Calculated properties

We ran DFT-HSE06 on a Ga vacancy near the Al2SiO5/GaN(0001) interface (6.1 Å deep in GaN from interface 1, the Ga-polar (0001) face of GaN in contact with Al2SiO5, 4-fold N coordinated) (remark: one site in one model; the defect moves or rebonds away from this site; not converged with the cell's size; this method missed its lab check) and found that its Et − Ev (+3/0), a-Al2SiO5 is 1.69 eV and its CTL (+3/0) depth below the a-Al2SiO5 CBM is 4.03 eV.